First-principles data

When Sc3S3Cl in I4132 is calculated with a learned potential, on a structure that the potential relaxed and DFT didn't, the volume of the MLFF-optimized structure without DFT optimization is 20.54 Å³ per atom, the energy of formation ΔEf from a machine-learned interatomic potential at the geometry optimized with that potential rather than DFT is -1.925 eV/atom and the ΔE_MLIP vs. competing phases (MLIP-relaxed, not DFT-relaxed) is 284 meV atom⁻¹.
We ran a learned potential, on a structure that the potential relaxed and DFT didn't on Sc8O5N in C222 and found that its volume of the MLFF-optimized structure without DFT optimization is 12.66 Å³ per atom, its energy of formation ΔEf from a machine-learned interatomic potential at the geometry optimized with that potential rather than DFT is -2.568 eV/atom and its ΔE_MLIP vs. competing phases (MLIP-relaxed, not DFT-relaxed) is 111 meV atom⁻¹.
When K2SeS4 in P212121 is calculated with a learned potential, on a structure that the potential relaxed and DFT didn't, the volume of the MLFF-optimized structure without DFT optimization is 26.51 Å³ per atom, the energy of formation ΔEf from a machine-learned interatomic potential at the geometry optimized with that potential rather than DFT is -0.656 eV/atom and the ΔE_MLIP vs. competing phases (MLIP-relaxed, not DFT-relaxed) is 47 meV atom⁻¹.
When In2HgS3I2 in C2 is calculated with a learned potential, on a structure that the potential relaxed and DFT didn't, the volume of the MLFF-optimized structure without DFT optimization is 29.69 Å³ per atom, the energy of formation ΔEf from a machine-learned interatomic potential at the geometry optimized with that potential rather than DFT is -0.553 eV/atom and the ΔE_MLIP vs. competing phases (MLIP-relaxed, not DFT-relaxed) is 54 meV atom⁻¹.
When ZnBeF4 (zinc fluoroberyllate) in Cmcm is calculated with a learned potential, on a structure that the potential relaxed and DFT didn't, the volume of the MLFF-optimized structure without DFT optimization is 10.80 Å³ per atom, the energy of formation ΔEf from a machine-learned interatomic potential at the geometry optimized with that potential rather than DFT is -3.076 eV/atom and the ΔE_MLIP vs. competing phases (MLIP-relaxed, not DFT-relaxed) is 35 meV atom⁻¹.
When BaSr4Ti8Sn3O24 in Pmm2 is calculated with a learned potential, on a structure that the potential relaxed and DFT didn't, the volume of the MLFF-optimized structure without DFT optimization is 12.35 Å³ per atom, the energy of formation ΔEf from a machine-learned interatomic potential at the geometry optimized with that potential rather than DFT is -3.094 eV/atom and the ΔE_MLIP vs. competing phases (MLIP-relaxed, not DFT-relaxed) is 38 meV atom⁻¹.
We ran a learned potential, on a structure that the potential relaxed and DFT didn't on Sc2NS in R-3m and found that its volume of the MLFF-optimized structure without DFT optimization is 14.10 Å³ per atom, its energy of formation ΔEf from a machine-learned interatomic potential at the geometry optimized with that potential rather than DFT is -2.067 eV/atom and its ΔE_MLIP vs. competing phases (MLIP-relaxed, not DFT-relaxed) is 40 meV atom⁻¹.
When In2HgSe2Br3 in P-1 is calculated with a learned potential, on a structure that the potential relaxed and DFT didn't, the volume of the MLFF-optimized structure without DFT optimization is 32.18 Å³ per atom, the energy of formation ΔEf from a machine-learned interatomic potential at the geometry optimized with that potential rather than DFT is -0.698 eV/atom and the ΔE_MLIP vs. competing phases (MLIP-relaxed, not DFT-relaxed) is 59 meV atom⁻¹.
When Li2Ni2H3 in Cmmm is calculated with a learned potential, on a structure that the potential relaxed and DFT didn't, the volume of the MLFF-optimized structure without DFT optimization is 7.15 Å³ per atom, the energy of formation ΔEf from a machine-learned interatomic potential at the geometry optimized with that potential rather than DFT is -0.190 eV/atom and the ΔE_MLIP vs. competing phases (MLIP-relaxed, not DFT-relaxed) is 100 meV atom⁻¹.
When BiY4O5 in I-4m2 is calculated with a learned potential, on a structure that the potential relaxed and DFT didn't, the volume of the MLFF-optimized structure without DFT optimization is 17.51 Å³ per atom, the energy of formation ΔEf from a machine-learned interatomic potential at the geometry optimized with that potential rather than DFT is -3.379 eV/atom and the ΔE_MLIP vs. competing phases (MLIP-relaxed, not DFT-relaxed) is 123 meV atom⁻¹.
We ran a learned potential, on a structure that the potential relaxed and DFT didn't on Sc3B3N in Cmcm and found that its volume of the MLFF-optimized structure without DFT optimization is 11.24 Å³ per atom, its energy of formation ΔEf from a machine-learned interatomic potential at the geometry optimized with that potential rather than DFT is -1.125 eV/atom and its ΔE_MLIP vs. competing phases (MLIP-relaxed, not DFT-relaxed) is 55 meV atom⁻¹.
When Al2Pt2O5H2 in P1 is calculated with a learned potential, on a structure that the potential relaxed and DFT didn't, the volume of the MLFF-optimized structure without DFT optimization is 8.85 Å³ per atom, the energy of formation ΔEf from a machine-learned interatomic potential at the geometry optimized with that potential rather than DFT is -1.901 eV/atom and the ΔE_MLIP vs. competing phases (MLIP-relaxed, not DFT-relaxed) is 99 meV atom⁻¹.